compound & space group & system & theory & result & expt. \\
\hline
La2Zn2O5 & No. 62 & - & r2SCAN+U & D_calc 6.49 g/cm3; energy relative to competing phases 52 meV per atom & - \\
Hf5As4(11-20) slab & No. 193 & - & r2SCAN & work function 4.14 eV & - \\
ilmenite magnesium titanate & - & - & r2SCAN+U & calculated E_g 4.16 eV & band gap = 3.7 eV (298 K) \\
CaPdAs & I41md & (116) surface & RPBE & hydrogen adsorption energy calculated with the RPBE functional -0.06 eV & - \\